Simulation summary

trigonal barium calcium phosphide BaCa2P2 (P-3m1, trigonal) / r2SCAN / net magnetic moment μ: 0.00 μB per atom
trigonal Li2GeTe2 (P-3m1, trigonal) / r2SCAN+rVV10 / ΔHf: -0.66 eV per atom
Rb2ZrOS2 (Cmcm) / r2SCAN+rVV10 / ΔHf: -2.04 eV per atom
trigonal tungsten boride W2B7 (P321, trigonal) / r2SCAN / net magnetic moment μ: 0.00 μB per atom
monoclinic ordered Hg0.5Cd0.5P2 (Pc, monoclinic) / r2SCAN+rVV10 / D_calc: 5.28 g/cm^3 / decomposition energy ΔEd (compound minus competing phases): 26 meV per atom / E_coh: 2.80 eV per atom
tetragonal lithium tin germanide Li2SnGe2 (P4/mbm, tetragonal) / r2SCAN / ΔHf: -0.15 eV per atom
rhombohedral Tl3TeO3F (R3m, rhombohedral) / r2SCAN / ΔHf: -1.18 eV per atom
Zr2AsTe2 (R-3m) / r2SCAN+rVV10 / net magnetic moment μ: 0.00 μB per atom
tetragonal Rb2Br3ClF2 (P4/nmm, tetragonal) / r2SCAN / ΔHf: -1.50 eV per atom
orthorhombic TaO2F (Pmma, orthorhombic) / r2SCAN, of the electrons alone, at long wavelengths / double refraction: 0.370 / n: 1.955
CaYPS (P4/mmm) / HSE06 / net magnetic moment μ: 0.00 μB per atom
hexagonal intermetallic MgGa2 (P63/mmc, hexagonal) / PBEsol / logarithmic average phonon frequency ω_log: 7.5 meV / London penetration depth λL in the clean limit: 42 nm / superconducting coherence length in the clean limit: 910 nm / superconducting gap variation over the Fermi surface: 53 % / λ⟨ω²⟩: 110 meV²
tetragonal strontium indium lead telluride Sr3In8Pb2Te3 (P4/mmm, tetragonal) / r2SCAN+rVV10 / cell volume per atom: 31.3 Å³/atom
trigonal PoTe (P-3m1, trigonal) / r2SCAN / D_calc: 7.81 g/cm^3 / decomposition energy ΔEd (compound minus competing phases): 63 meV per atom / E_coh: 2.17 eV per atom / density of states at the Fermi level: 0.01 per eV per atom
SrYbIn2Sn2 (P-6m2) / PBE / ΔHf: -0.44 eV per atom
CdCl (Immm) / r2SCAN+rVV10 / cell volume per atom: 27.9 Å³/atom
monoclinic barium phosphide BaP2 (P21/c, monoclinic) / HSE06 / theoretical Eg (direct): 1.12 eV
K2PbGeH6 (Pm) / G0W0 with spin-orbit coupling / theoretical band gap Eg: 3.95 eV
tetragonal ZrO5C4 (P4/m, tetragonal) / r2SCAN / ΔHf: -1.39 eV per atom
tetragonal intermetallic Sr3Hg2 (P4/mbm, tetragonal) / r2SCAN+rVV10 / net magnetic moment μ: 0.00 μB per atom
hexagonal lanthanum zinc phosphide LaZn3P3 (P63/mmc, hexagonal) / HSE06 / theoretical Eg (direct): 1.74 eV
NaIn (Fd-3m) / r2SCAN / D_calc: 4.66 g/cm^3 / decomposition energy ΔEd (compound minus competing phases): -25 meV per atom / E_coh: 1.99 eV per atom / density of states at the Fermi level: 0.14 per eV per atom; vs experimental value: density 4.7 g/cm³ (B32)
KLa2CuTeS3 (Cmcm) / r2SCAN / cell volume per atom: 27.9 Å³/atom
SrMg2As2 (P-3m1) / r2SCAN, of the electrons alone / n: 2.728 / double refraction: 0.026
trigonal ordered In0.5Ga1.5Se3 (P31, trigonal) / r2SCAN / ΔHf: -0.69 eV per atom
orthorhombic strontium hafnium sulfide SrHfS3 (Pnma, orthorhombic) / an optimally tuned hybrid (PBE-based, with a spin-orbit correction) / theoretical difference between the minimum direct gap and the fundamental gap with the optimally tuned hybrid functional: 0.00 eV
Y2ScMg2Ga (P4/mmm) / r2SCAN (remark: the magnetic order is undecided) / maximum on-site magnetic moment: 0.19 Bohr magnetons / net magnetization: 0.00 T / abs((N_↑ − N_↓)/(N_↑ + N_↓)) at EF: 0.0 % / min(E_non-FM) − EFM: -1 meV per magnetic atom
orthorhombic CsGeBrCl2 (Pna21, orthorhombic) / r2SCAN / net magnetic moment μ: 0.00 μB per atom
K2AlNbO5 (P63/mmc) / r2SCAN / theoretical Eg (direct): 2.96 eV
HfZr2N3 (I4/mmm) / PBEsol / intrinsic resistivity at 300 K: 13.4 μΩ-cm
orthorhombic zirconium gallium germanide Zr4Ga3Ge (Pmm2, orthorhombic) / r2SCAN / D_calc: 7.03 g/cm^3 / decomposition energy ΔEd (compound minus competing phases): -1 meV per atom / density of states at the Fermi level: 0.48 per eV per atom
ThCr2Si2-type Co2ScSi2 / PBEsol / ρel-ph (T = 300 K, lowest-resistivity direction): 10.57 μΩ-cm / electrical resistivity anisotropy ratio (max/min): 2.14 / Ziman resistivity ρe-ph at T = 77 K: 1.69 μΩ-cm / phonon-limited TCR at 300 K: 0.40 % per K / Drude scattering time τ at 300 K: 18.8 fs / plasma frequency (PBEsol): 3.98 eV